Computed values

- tetragonal cesium superoxide: DFT (PBEsol) formation energy -0.88 eV/atom [expt.: formation enthalpy -286.2 kJ/mol, or -0.9888 eV/atom (single crystal, 298 K)]
- thorium dioxide (I4/mmm), substitutional N impurity at the O site, -2% (001) epitaxial strain, dopant fraction 1/16: DFT (PBEsol) lattice constant a 3.854 Å, lattice constant c 5.653 Å, mean distance from the doped site to its 4 nearest neighbours 2.394 Å, change in volume per atom 0.416 %
- HfTiN₂Br₂ (P2₁/m): HSE06 hybrid DFT calculated band gap 2.17 eV
- Bi2Sb2SeSTe4 (Cm), sheet, 3 layers: PBE+D3(BJ) (remark: doubtful) ionization potential 5.63 eV
- ordered AlAs₀.₅Sb₀.₅ (R3m): DFT-LDA electron effective mass 0.09 m_e
- ordered Rb₀.₅K₀.₅Cl (P4/mmm), substitutional Cu impurity at the K site, 1/8 substitution: DFT-LDA lattice constant a 4.408 Å, lattice constant c 6.214 Å, mean distance from the doped site to its 6 nearest neighbours 2.882 Å, change in volume per atom -1.082 %
- GaAl₂B₃N₆ (Cm), neutral B-site vacancy (site 2 of 3), 36-atom host supercell, chemical potentials taken from the elemental phases: SevenNet-0 (machine-learned potential) (remark: doubtful: it includes the strain energy of another functional's geometry) formation energy 6.70 eV
- HgBa2CuO4 (P4/mmm): DFT (PBEsol) lattice constant a 3.872 Å, lattice constant c 9.621 Å [expt.: a = 3.878, c = 9.507 Å]